Calculated properties

Task: estimate the PBE result for delafossite CuO2Y (R-3m) (remark: without LO-TO splitting).
Answer: highest zone-center phonon frequency 651 cm⁻¹

Task: estimate the HSE03 result for GeTi (F-43m).
Answer: computed smallest direct gap 0.570 eV